Crystal  Symmetry  System  Theory  Remark  Result
TiNb2Mo3  Cmmm  (010) plane strained biaxially by -0.75%  PET-MAD-S 1.6 (machine-learned potential)  -  E_strain 1.174 meV atom⁻¹; mean biaxial stress (tension positive) -1.497 GPa
4Hb-tantalum disulphide  -  (0001) plane strained biaxially by +0.5%  rev-vdW-DF2  -  density of states within about 0.4 eV of the Fermi energy 0.530 states/eV per atom; E_strain 0.681 meV atom⁻¹; mean biaxial stress (tension positive) 1.190 GPa
Bi2MnAlO6  P4/mmm  -  DFT-r2SCAN  -  ρ_calc 8.871 g/cm³; nearest-neighbor distance averaged over all atoms 2.046 angstrom; a 5.411 angstrom; unit-cell parameter c 3.810 angstrom; average of the 6 shortest interatomic distances from the Mn site 1.940 angstrom
NiCdF6  R-3  -  DFT-PBEsol  -  ΔEf -1.72 eV atom⁻¹
alpha-krypton(II) fluoride  -  -  DD-RSH-CAM  -  calculated band gap Eg 8.36 eV
Ni5Co2Pt4  Cm  -  EAM (force field)  -  min. optical phonon freq. at Γ (imag. as negative) 78.34 cm-1
Ti4FeCu3  P4/mmm  -  SevenNet-0 (machine-learned potential)  doubtful: it relaxed to a cell whose proportions differ from the given one's by over 8%; without LO-TO splitting  maximum zone-center phonon frequency (no LO-TO splitting) 222 cm-1
PbTi2GeO6  Fm-3m  at 8 gigapascals  GW (G0W0@HSE06)  -  calculated band gap Eg 3.19 eV